Simulation summary

With r²SCAN, we obtain for Zr2GaC (R3m) a ⟨V_Bader⟩(Zr) of 14.4 Å3, a ⟨V_Bader⟩(Ga) of 25.1 Å3 and a ⟨V_Bader⟩(C) of 14.4 Å3.
With r2SCAN shifted to the HSE06 gap, we obtain for Sr3Ce2ThN6 (C2/m) a long-wavelength refractive index of 2.68, an electronic contribution to the dielectric constant of 7.18, a n at 589 nm of 3.32, a Δn (long-wavelength limit) of 0.221, a birefringence value (Δn) at λ = 589 nm of 0.615 and a direct optical absorption onset E_onset at 1 μm⁻¹ of 2.09 eV.
Calculations on BaCuPdF6 (C2) with r2SCAN+U yield a VBM offset between the two spin channels of 0.29 eV and an opposite-spin conduction band edge above the CBM of 0.05 eV.
Calculations on GaSnPo (R-3m) with r2SCAN+rVV10 yield a Ga–Sn nearest-neighbor distance of 2.61 Å and a Ga–Po nearest-neighbor distance of 2.82 Å.
Calculations on Ru2HfAl (P4/mmm) with r²SCAN yield an avg. Bader charge (Ru) of -1.67 e, an avg. Bader charge (Hf) of 1.60 e and an avg. Bader charge (Al) of 1.73 e.
With r²SCAN, we obtain for CaCo4Ge6 (I-42m) a Co quadrupolar coupling constant CQ (absolute value) of 37.7 MHz and a highest ν_NQR(Co) of 7.64 MHz.
Calculations on Nb8Ni (I4/mmm) with r²SCAN yield a Nb–Ni nearest-neighbor distance of 2.77 Å and a NN Nb–Nb separation of 2.79 Å.
Calculations on PbP6N12H4 (Fmm2) with r²SCAN yield an effective mass of electrons along the crystallographic b axis of 1.1 m0, an effective mass of electrons along the crystallographic c axis of 1.7 m0 and an electron effective mass along [100] of 7.6 m0.
With r²SCAN, we obtain for Nb4InGeC2 (P-6m2) a plasma frequency ωp of 3.86 eV, a Fermi-surface rms average of vF of 4.67 ×10⁵ m/s, a λ × ρ0 of 16.7 ×10⁻¹⁶ Ω m², a plasma frequency along the direction where it is lowest of 2.59 eV, a highest plasma frequency ωp in any direction of 4.35 eV and a ρλ product along the best axis of 13.3 ×10⁻¹⁶ Ω m².
Calculations on Fe2CoPt (P4/mmm) with r²SCAN yield an iron 3d occupation number per atom of 6.6, a normalized first moment of the occupied Fe 3d projected density of states about EF of -3.51 eV, a cobalt 3d occupation number per atom of 7.8, a normalized first moment of the occupied Co 3d projected density of states about EF of -2.91 eV, a platinum 5d occupation number per atom of 9.1 and a normalized first moment of the occupied Pt 5d projected density of states about EF of -3.95 eV.
Calculations on Y2Ni4RhGe3 (P-4m2) with r²SCAN yield an absorption cross section per particle volume (C_abs/V) for a small sphere immersed in water, 400 to 700 nm of 21 μm²/μm³ and an absorption cross section per particle volume (C_abs/V) for a small sphere immersed in water, 700 to 1350 nm of 6.0 μm²/μm³.
With r²SCAN, we obtain for Pd2Au3In2 (C2/m) an elastic tensor component C44 of 36.7 GPa, an elastic tensor component C55 of 29.3 GPa, an elastic tensor component C66 of 45.9 GPa, an elastic tensor component C15 of -16.4 GPa, an elastic tensor component C25 of 3.7 GPa and an elastic tensor component C35 of 5.4 GPa.
Calculations on La2NiSe (Cmcm) with r2SCAN+rVV10 yield an ε2 at 3 eV excluding the intraband (Drude) term of 5.9 and an ε2 at 5 eV excluding the intraband (Drude) term of 6.9.
With r²SCAN, we obtain for MgCoNiAl (F-43m) an ε2 at 3 eV excluding the intraband (Drude) term of 9.7 and an ε2 at 5 eV excluding the intraband (Drude) term of 8.2.
With r2SCAN+rVV10, we obtain for CeAuBi2 (P4/nmm) (remark: metallic, and in good metals electrons carry most of the heat) a K/μ of 2.42, a longitudinal elastic wave velocity (vl) of 2.94 km s⁻¹, a speed of sound (transverse waves) of 1.52 km s⁻¹, a Debye velocity of 1.70 km s⁻¹, a TD of 169 K and a lower limit of lattice thermal conductivity of 0.37 W/m·K.
Calculations on ScZnGaSi (Pmmm) with r²SCAN yield a silicon electric field gradient (Vzz) of 5.02 ×10²¹ V/m² and an electric field gradient asymmetry η at the silicon nucleus of 0.24.
Calculations on Li6Eu2P5 (I4/mmm) with r²SCAN yield an average imaginary part of the interband relative permittivity (800–2500 nm) of 6.1.
Calculations on dirhodium trioxide(II) with r²SCAN yield an avg. Bader charge (Rh) of 1.37 e and an avg. Bader charge (O) of -0.91 e.
Calculations on CaSnS3 (R-3) with HSE yield a computed smallest valence-to-conduction band separation at the same k-point of 2.84 eV, a bandgap calculated with spin–orbit coupling (SOC) of 2.66 eV and a computed lowest direct bandgap including spin-orbit interaction of 2.81 eV. Experiment gives CaSnS3 (orthorhombic, Pnma) a band gap of 1.72 eV (film).
With r²SCAN, we obtain for PbYF5 (C2/c) a me* (18° from [001]) of 0.63 m0, a mn* at 18° to the bc-plane normal of 0.84 m0 and an effective mass of electrons along the crystallographic b axis of 1.1 m0.
With r2SCAN+rVV10 shifted to the HSE06 gap, we obtain for HgGaSeCl (P3m1) a computed E_onset − Eg of 0.83 eV, a direct optical absorption onset E_onset at 10 μm⁻¹ of 2.85 eV, an absorption coefficient at 589 nm from direct transitions of 0.00 per μm and a maximum theoretical PV efficiency for a 0.5-micrometer-thick absorber (direct absorption only) of 8.1 %.
Calculations on C6H5BrN2 (P2_1/c) with r2SCAN+rVV10 shifted to the HSE06 gap yield a long-wavelength refractive index of 1.84, an electronic contribution to the dielectric constant of 3.40, a n at 589 nm of 1.94, a Δn (long-wavelength limit) of 0.394, a birefringence value (Δn) at λ = 589 nm of 0.421 and a direct optical absorption onset E_onset at 1 μm⁻¹ of 2.72 eV.
With r²SCAN, we obtain for SrPdPtGa2 (P4/nmm) (remark: metallic, and in good metals electrons carry most of the heat) a K/μ of 4.29, a longitudinal elastic wave velocity (vl) of 3.82 km s⁻¹, a speed of sound (transverse waves) of 1.61 km s⁻¹, a Debye velocity of 1.82 km s⁻¹, a TD of 201 K and a lower limit of lattice thermal conductivity of 0.54 W/m·K.
Calculations on Hf2Pd8P (Immm) with r²SCAN yield an unscreened free-electron (Drude) plasma energy of 3.19 eV, a minimum Drude plasma frequency over polarization directions of 2.03 eV, an absorptance averaged over the solar spectrum in the opaque limit of 49 %, a T_vis of a 10 nm film of 21 %, a hyperbolic spectral bandwidth Δ(ħω) of 0.00 eV and an average imaginary part of the interband relative permittivity (800–2500 nm) of 22.
With r2SCAN+U, we obtain for Sr2InNpO6 (P2_1/c) an unsigned on-site spin magnetic moment (Np, w/ SOC) of 1.71 Bohr magnetons.
Calculations on ZrFeAl2 (P2_1/m) with r²SCAN yield a plasma frequency ωp of 2.23 eV, a Fermi-surface rms average of vF of 3.06 ×10⁵ m/s, a λ × ρ0 of 32.1 ×10⁻¹⁶ Ω m², a plasma frequency along the direction where it is lowest of 1.46 eV, a highest plasma frequency ωp in any direction of 2.62 eV and a ρλ product along the best axis of 24.5 ×10⁻¹⁶ Ω m².
With r2SCAN+rVV10, we obtain for InSbTe2 (R3m) an ε2 at 3 eV excluding the intraband (Drude) term of 19 and an ε2 at 5 eV excluding the intraband (Drude) term of 3.1.
Calculations on CsCO2F (P21/m) with r²SCAN yield a C–O nearest-neighbor distance of 1.22 Å, a C–F nearest-neighbor distance of 1.48 Å and a Cs–O nearest-neighbor distance of 3.08 Å.
With r²SCAN, we obtain for W3RhB3 (Cmcm) (remark: metallic, and in good metals electrons carry most of the heat) a K/μ of 1.86, a longitudinal elastic wave velocity (vl) of 6.29 km s⁻¹, a speed of sound (transverse waves) of 3.52 km s⁻¹, a Debye velocity of 3.92 km s⁻¹, a TD of 526 K and a lower limit of lattice thermal conductivity of 1.5 W/m·K.
Calculations on NaBa2TcH6 (Fm-3m) with r²SCAN yield a volume of 13.6 Å³ per atom.
With r2SCAN+rVV10, we obtain for KLiTcCl6 (P-31c) an electron effective mass for density of states calculations of 12 m0, an effective density of states in the conduction band at 300 K of 1.1e+21 cm⁻³, a spacing of the two lowest conduction bands in the spin channel of the CBM of 0.00 eV, a mh* of 12 m0, a mh* (DOS) of 9.6 m0 and a hole effective density of states (Nv) at 300 K of 7.4e+20 cm⁻³.
Calculations on CaN2Br2 (C2/m) with r2SCAN+rVV10 yield an electron effective mass m* of 1.10 m0.